{"compound": "triclinic Cu2ZnSiTe4", "space_group": "#1", "method": "DFT-PBEsol", "formation enthalpy [eV per atom]": -0.13}
{"compound": "Ba2SrAg12", "space_group": "Fmmm", "method": "DFT-PBEsol", "formation enthalpy [eV per atom]": -0.10}
{"compound": "tetragonal SmPtSi", "space_group": "#109", "method": "MACE-MPA-0 (machine-learned potential)", "formation enthalpy [eV per atom]": -1.15}
{"compound": "Zn3TeS2", "space_group": "Cmc21", "method": "DFT-HSE06", "formation enthalpy [eV per atom]": -0.80}
{"compound": "tetragonal HfPdCuSi2", "space_group": "#119", "method": "PET-OMat-S (machine-learned potential)", "formation enthalpy [eV per atom]": -0.58}
{"compound": "cubic NaSr4Ta3O12", "space_group": "#229", "method": "DFT-HSE06", "formation enthalpy [eV per atom]": -2.95}
{"compound": "trigonal Pb2CdSe2Te", "space_group": "#164", "method": "DFT-r2SCAN", "formation enthalpy [eV per atom]": -0.58}
{"compound": "orthorhombic K3NbO2S2", "space_group": "#42", "method": "MACE-MPA-0+D3(BJ) (machine-learned potential)", "remark": "doubtful: it relaxed to a cell whose proportions differ from the given one's by over 8%", "formation enthalpy [eV per atom]": -1.82}
{"compound": "orthorhombic CsCuCdSe2", "space_group": "#67", "method": "PET-OMAD-S (machine-learned potential)", "formation enthalpy [eV per atom]": -0.65}
{"compound": "orthorhombic InAl2AsSb2", "space_group": "#44", "method": "r²SCAN+rVV10", "remark": "doubtful: it includes the strain energy of another functional's geometry", "formation enthalpy [eV per atom]": -0.30}
{"compound": "tetragonal AgIn2Sn2", "space_group": "#107", "method": "DFT-r2SCAN", "formation enthalpy [eV per atom]": 0.10}
{"compound": "tetragonal Ni5AlSe2", "space_group": "#139", "system": "two-dimensional (2D) nanosheet, layer number N = 1", "method": "DFT (LDA)", "remark": "doubtful: it includes the strain energy of another functional's geometry", "formation enthalpy [eV per atom]": -0.40}
{"compound": "SbAlTe3", "space_group": "P-1", "method": "revTPSS", "remark": "doubtful: it includes the strain energy of another functional's geometry", "formation enthalpy [eV per atom]": -0.17}
{"compound": "monoclinic Zn3Ta2O8", "space_group": "#15", "method": "mBEEF", "remark": "doubtful: it includes the strain energy of another functional's geometry", "formation enthalpy [eV per atom]": -2.40}
{"compound": "monoclinic Pt2Co4NiIr3Al10", "space_group": "#8", "method": "DFT-r2SCAN", "remark": "doubtful", "formation enthalpy [eV per atom]": -0.81}
{"compound": "montroydite (HgO)", "space_group": "#62", "method": "RPA@r²SCAN", "formation enthalpy [eV per atom]": -0.41, "measured": "formation enthalpy -90.21 kJ/mol (yellow, 298 K)"}